| formula | symmetry | case | theory | result |
|---|---|---|---|---|
| K | Im-3m | +2% biaxial strain in the (001) plane | optPBE-vdW | resistivity times mean free path, ρλ (in the basal plane) 21.89 10⁻¹⁶ Ω m²; resistivity times mean free path, ρλ (along c) 21.96 10⁻¹⁶ Ω m²; energy relative to the unstrained cell 0.606 meV/atom; mean in-plane stress, positive in tension 0.066 GPa |
| AlAuNb | #187 | - | PBEsol | resistivity times mean free path, ρλ (in the basal plane) 14.71 10⁻¹⁶ Ω m²; resistivity times mean free path, ρλ (along c) 18.74 10⁻¹⁶ Ω m²; energy relative to the P63/mmc structure 38.18 meV/atom |
| TaSrN$_{2}$ | #166 | - | r2SCAN | resistivity times mean free path, ρλ (in the basal plane) 10.58 10⁻¹⁶ Ω m²; resistivity times mean free path, ρλ (along c) 17.69 10⁻¹⁶ Ω m² |
| GaInZrY | #99 | - | PBEsol | resistivity times mean free path, ρλ (in the basal plane) 10.10 10⁻¹⁶ Ω m²; resistivity times mean free path, ρλ (along c) 23.82 10⁻¹⁶ Ω m²; Poisson's ratio (Hill average) 0.292; longitudinal speed of sound in a polycrystal 4.457 km/s; transverse speed of sound in a polycrystal 2.417 km/s; elastic Debye temperature 289.3 K |
| MgScTi | P3m1 | on the lattice of MgScZr | r2SCAN | resistivity times mean free path, ρλ (in the basal plane) 17.80 10⁻¹⁶ Ω m²; resistivity times mean free path, ρλ (along c) 70.46 10⁻¹⁶ Ω m² |
| MgSr$_{2}$Ba | #123 | - | r2SCAN | resistivity times mean free path, ρλ (in the basal plane) 26.04 10⁻¹⁶ Ω m²; resistivity times mean free path, ρλ (along c) 20.11 10⁻¹⁶ Ω m² |
| TiZrC | P3m1 | - | r2SCAN+rVV10 | resistivity times mean free path, ρλ (in the basal plane) 13.76 10⁻¹⁶ Ω m²; resistivity times mean free path, ρλ (along c) 33.08 10⁻¹⁶ Ω m² |
| NiRuCaSi$_{2}$ | #119 | - | PBEsol | resistivity times mean free path, ρλ (in the basal plane) 16.59 10⁻¹⁶ Ω m²; resistivity times mean free path, ρλ (along c) 12.98 10⁻¹⁶ Ω m²; Poisson's ratio (Hill average) 0.242; longitudinal speed of sound in a polycrystal 6.554 km/s; transverse speed of sound in a polycrystal 3.825 km/s; elastic Debye temperature 505.1 K |
| WNi2Al | P4/mmm | - | r2SCAN+rVV10 | resistivity times mean free path, ρλ (in the basal plane) 5.702 10⁻¹⁶ Ω m²; resistivity times mean free path, ρλ (along c) 9.771 10⁻¹⁶ Ω m² |
| Cu$_{3}$La | #166 | - | r2SCAN | resistivity times mean free path, ρλ (in the basal plane) 10.16 10⁻¹⁶ Ω m²; resistivity times mean free path, ρλ (along c) 20.94 10⁻¹⁶ Ω m² |
| Pd$_{2}$VAl | #123 | - | r2SCAN | resistivity times mean free path, ρλ (in the basal plane) 7.692 10⁻¹⁶ Ω m²; resistivity times mean free path, ρλ (along c) 8.973 10⁻¹⁶ Ω m² |
| Ag$_{2}$InAu | #123 | - | PBEsol | resistivity times mean free path, ρλ (in the basal plane) 9.369 10⁻¹⁶ Ω m²; resistivity times mean free path, ρλ (along c) 12.49 10⁻¹⁶ Ω m²; Poisson's ratio (Hill average) 0.426; longitudinal speed of sound in a polycrystal 3.215 km/s; transverse speed of sound in a polycrystal 1.151 km/s; elastic Debye temperature 148.4 K |
| IrTa$_{2}$ | #139 | lattice parameters set to Zr$_{2}$Ir values | PBEsol | resistivity times mean free path, ρλ (in the basal plane) 7.317 10⁻¹⁶ Ω m²; resistivity times mean free path, ρλ (along c) 10.07 10⁻¹⁶ Ω m² |
| W$_{2}$Si | #164 | lattice parameters set to W$_{2}$Al values | BEEF-vdW | resistivity times mean free path, ρλ (in the basal plane) 7.209 10⁻¹⁶ Ω m²; resistivity times mean free path, ρλ (along c) 5.276 10⁻¹⁶ Ω m² |
| MgMoAu2 | P4/mmm | - | r2SCAN | resistivity times mean free path, ρλ (in the basal plane) 8.250 10⁻¹⁶ Ω m²; resistivity times mean free path, ρλ (along c) 17.51 10⁻¹⁶ Ω m² |
| TiNbGe | P4/nmm | - | PBEsol | resistivity times mean free path, ρλ (in the basal plane) 9.988 10⁻¹⁶ Ω m²; energy relative to the P-62m structure 56.01 meV/atom; Poisson's ratio (Hill average) 0.304; longitudinal speed of sound in a polycrystal 6.061 km/s; transverse speed of sound in a polycrystal 3.214 km/s; elastic Debye temperature 424.6 K |